Computed values

HSE06 predicts that Be substituting for C in zinc-blende SiC has a closest beryllium–carbon distance, charge state +4 of 1.82 Å, a Be off-site displacement, q = +4 of 1.90 Å, a closest beryllium–carbon distance, charge state +3 of 1.82 Å, a Be off-site displacement, q = +3 of 1.90 Å, a closest beryllium–carbon distance, charge state +2 of 1.82 Å and a Be off-site displacement, q = +2 of 1.88 Å.